formula & symmetry & theory & elastic modulus C$_{44}$ [GPa] \\
\hline
Na3LiI4 & R-3m & PET-MAD-S 1.6 (machine-learned potential) & 13.05 \\